Computed values

[r²SCAN with HSE06's shift] melt-quenched amorphous Si₂₉S₂₄Se₂₄Ge₂₃ (remark: a learned potential made the glass): index of refraction at 1550 nm = 2.741